With r2SCAN+rVV10, we obtain for a Si atom (in C3H9Si; bonded to 3 C, and to F of the surface) of reacted SiMe3Cl (split into C3H9FSi (with F from the slab, with no bond to the surface) and Cl (on Zn)) on fluorinated wurtzite ZnO(0001), with 5.6 bridging F per nm² (adsorption density 0.92 nm⁻²) (remark: the slab has an unscreened polarization field; other products may be lower) a smallest bond length d(Si–C) of 1.85 Å, a longest Si-C bond distance of 1.86 Å, a bond length between adsorbate Si and surface F of 1.66 Å and a perpendicular height above the outermost heavy atom of the adsorbate-free substrate of 2.2 Å.